We ran LDA (VWN) on the (11-20) surface plane of trigonal BiLa₃S₂ (#164) (6.4 Å thick film) (remark: doubtful: it includes the strain energy of another functional's geometry) and found that its surface energy is 1.08 J/m².
We ran PET-OMat-S (machine-learned potential) on the (100) surface plane of orthorhombic AlCo₂ (#65) (6.0 Å thick film) and found that its surface energy is 2.07 J/m².